Within r2SCAN molecular dynamics, the recoil ejection of Sr from the surface of bare tetragonal SrTiO3(001), TiO2-ended (one trajectory with 21.69 eV imparted along the outward normal to Sr lying 1.85 Å below the uppermost atom and held to the surface by 12 Sr-O bonds, 1.21 nm² surface cell at 0 K) is found to have a spin moment inside the atomic spheres of the strontium at 7.85 fs of 0.00 Bohr magnetons, a spin moment inside the atomic spheres of the strontium at 16.09 fs of 0.00 Bohr magnetons, a spin moment inside the atomic spheres of the strontium at 23.66 fs of 0.00 Bohr magnetons, a spin moment inside the atomic spheres of the strontium at 33.55 fs of 0.00 Bohr magnetons, a spin moment inside the atomic spheres of the strontium at 41.9 fs of 0.00 Bohr magnetons and a spin moment inside the atomic spheres of the strontium at 51.72 fs of 0.00 Bohr magnetons.